{"compound": "rhombohedral Co3RhAs4S4", "space_group": "R3, no. 146", "method": "HSE06", "calculated band gap [eV]": 1.71}
{"compound": "tetragonal Ag8As (100) surface", "space_group": "I4/mmm, no. 139", "system": "thickness t = 8.7 Å", "method": "HSE06", "calculated band gap [eV]": 0.00}